Calculated properties

Task: estimate the rVV10 result for PtSTe$_{3}$Ti (space group P3m1, No. 156).
Answer: elastic stiffness constant C$_{13}$ 25.75 GPa, elastic stiffness constant C$_{33}$ 37.89 GPa, elastic stiffness constant C$_{44}$ 14.29 GPa, maximum spin magnetic moment on a single atom 0.228 μB and Poisson's ratio (Hill) 0.299

Q: What does AM05 give for Br$_{6}$SnZr (space group R$\bar{3}$, No. 148)?
A: The elastic stiffness constant C$_{13}$ is 8.57 GPa, the elastic stiffness constant C$_{33}$ is 26.46 GPa, the elastic stiffness constant C$_{44}$ is 13.95 GPa, the Poisson's ratio (Hill) is 0.174, the polycrystalline longitudinal sound velocity is 2.316 km/s and the shear sound speed (polycrystalline) is 1.455 km/s.

Task: estimate the PBEsol result for Rb2TeF4Br2 (space group I4/mmm).
Answer: elastic stiffness constant C$_{13}$ 10.76 GPa, elastic stiffness constant C$_{33}$ 27.66 GPa, elastic stiffness constant C$_{44}$ 2.78 GPa, Poisson's ratio (Hill) 0.369, polycrystalline longitudinal sound velocity 2.353 km/s and shear sound speed (polycrystalline) 1.072 km/s

Q: What does PBEsol give for CSbTi$_{2}$ (space group R$\bar{3}$m, No. 166)?
A: The elastic stiffness constant C$_{13}$ is 89.48 GPa, the elastic stiffness constant C$_{33}$ is 221.8 GPa, the elastic stiffness constant C$_{44}$ is 31.05 GPa, the unscreened plasma energy averaged over polarisation directions is 5.467 eV, the unscreened plasma energy in the basal plane is 6.151 eV and the intraband plasma energy for polarisation parallel to the c axis is 3.741 eV.

Task: estimate the PBEsol result for TaRuRhAl (space group I-4m2).
Answer: elastic stiffness constant C$_{13}$ 204.1 GPa, elastic stiffness constant C$_{33}$ 329.3 GPa, elastic stiffness constant C$_{44}$ 115.5 GPa, unscreened plasma energy averaged over polarisation directions 4.473 eV, unscreened plasma energy in the basal plane 1.693 eV and intraband plasma energy for polarisation parallel to the c axis 7.368 eV

Q: What does LDA give for Ba$_{2}$O$_{3}$Sr (space group P$\bar{3}$m1, No. 164)?
A: The elastic stiffness constant C$_{13}$ is 64.83 GPa, the elastic stiffness constant C$_{33}$ is 148.9 GPa, the elastic stiffness constant C$_{44}$ is 52.73 GPa, the Poisson's ratio (Hill) is 0.283, the polycrystalline longitudinal sound velocity is 5.033 km/s and the shear sound speed (polycrystalline) is 2.768 km/s.

Q: What does PBEsol give for La$_{2}$O$_{6}$PbSr (space group R$\bar{3}$, No. 148)?
A: The elastic stiffness constant C$_{13}$ is 34.64 GPa, the elastic stiffness constant C$_{33}$ is 111.9 GPa, the elastic stiffness constant C$_{44}$ is 32.26 GPa, the Poisson's ratio (Hill) is 0.283, the polycrystalline longitudinal sound velocity is 4.539 km/s and the shear sound speed (polycrystalline) is 2.498 km/s.

Task: estimate the LDA result for RbMgBi (space group P4/nmm).
Answer: elastic stiffness constant C$_{13}$ 14.13 GPa, elastic stiffness constant C$_{33}$ 34.62 GPa, elastic stiffness constant C$_{44}$ 8.80 GPa, Poisson's ratio (Hill) 0.260, polycrystalline longitudinal sound velocity 2.783 km/s and shear sound speed (polycrystalline) 1.585 km/s